Computed values

## Pca2_1 Hf0.5Zr0.5O2:(Gd,Si) with 6.25% Gd and 3.12% Si on the cation sublattice and 1.56% charge-compensating V_O on the O sublattice, fully relaxed (zero stress), one Zr15Hf14Gd2SiO63 SQS realization, single ferroelectric domain, Voigt axes 1 ∥ long lattice vector and 3 ∥ P counted from fluorite
r2SCAN results
remark: not checked against measurements
elastic stiffness coefficient c11 (Voigt notation): 319 GPa
elastic stiffness coefficient c22 (Voigt notation): 369 GPa
elastic stiffness coefficient c33 (Voigt notation): 374 GPa
elastic stiffness coefficient c23 (Voigt notation): 124 GPa
elastic stiffness coefficient c13 (Voigt notation): 107 GPa
elastic stiffness coefficient c12 (Voigt notation): 125 GPa